First-principles data

atomic oxygen occupying a subsurface interstice of the stepped Rh(211) facet, the most weakly bound atom of an adsorbed layer of 5.6 O atoms/nm² (4 per cell), with the others left on the surface, most stable site 2.15 to 4.3 Å deep
functional: rev-vdW-DF2
wavenumber ν̃ of the lowest of three localised oxygen vibrations in a static lattice: 563 cm-1
middle of three vibrational eigenfrequencies with only the O atom free to move: 586 cm-1
highest of the three O normal-mode frequencies in a rigid host: 612 cm-1

interstitial O atom in the subsurface layers of the Co/Si-terminated CoSi2(110) slab, 1.2 O atoms/nm², most stable site up to 2.15 Å deep
functional: rev-vdW-DF2
wavenumber ν̃ of the lowest of three localised oxygen vibrations in a static lattice: 194 cm-1
middle of three vibrational eigenfrequencies with only the O atom free to move: 456 cm-1
highest of the three O normal-mode frequencies in a rigid host: 741 cm-1